Computed values

Ga<sub>4</sub>Pt (Im-3m), (411) facet by r²SCAN => specific surface energy 0.09 J/m²
beta-CuCl by r2SCAN, for one domain at 0 K => magnitude of d<sub>33</sub> along [001] 16.7 pC/N
Ga<sub>8</sub>Te<sub>7</sub>Se<sub>5</sub> (P1), (100) facet by r2SCAN+rVV10 (remark: may be polar) => specific surface energy 0.52 J/m²
PbK<sub>2</sub>F<sub>6</sub> (P-3m1) by r2SCAN0 (remark: without LO-TO splitting) => highest optical phonon frequency at Γ 557 cm^-1
In2S3 (P3112), temperature: 300, bands: hse06, carriers: electrons, doping: 19 by strained cells' stresses (r2SCAN) => longitudinal elastic stiffness given to AMSET 90 GPa
PbGa2Te4 (I422) by r2SCAN+rVV10 => ρ 6.44 g/cc, ΔE vs. competing phases 38 meV atom⁻¹, cohesive energy E<sub>c</sub> 3.12 eV/atom
RaPo (Fm-3m), temperature: 300 by derived from AMSET without the carriers' screening of phonons (r2SCAN's bands fitted to HSE06's, with spin-orbit coupling), and from the phonons' Boltzmann equation (r2SCAN+rVV10) => maximum n-type thermoelectric figure of merit at 600 K (κ<sub>L</sub> scaled from 300 K) 0.19
KPbLaSn2Te5 (R3m), temperature: 300 by r2SCAN+rVV10 => κ<sub>L</sub> along c at 300 K (r2SCAN-BTE) 0.66 W/(m K)